CaTiPbO5 (P-1) was studied in LDA+U (remark: doubtful: it includes the strain energy of another functional's geometry), where its energy of mixing from CaTi2O5 and CaPb2O5 in the P-1 structure equals 12.90 meV/atom.